DFT results

Measurements on MgCl2 (R-3m) find a formation enthalpy of -641.32 kJ/mol (298.15 K). At the LDA level, β-MgCl2 (P-3m1) (remark: doubtful: it includes the strain energy of another functional's geometry) shows a ΔH_f of -2.1 eV per atom.
According to rev-vdW-DF2, a sheet of CoI2 (P-3m1) (1 layer) has a ΔH_f of -0.2 eV per atom.